We ran LAK on r2SCAN geometries on an O atom (bonded to 2 In and 1 Zn; 3.75 Å from the defect) at interstitial H (charge +1; as a hydroxyl; nearest metals Ga at 2.3 Å, Zn at 2.5 Å, Zn at 2.6 Å, Ga at 2.6 Å and Zn at 2.8 Å) in a-InGaZnO<sub>4</sub> (cooling rate 270 K/ps) (remark: such values missed their lab check; a learned potential made the glass; includes a lasting rearrangement of the glass) and found that its ¹⁷O quadrupole coupling C_Q (eQV_zz/h) is 5.32 MHz.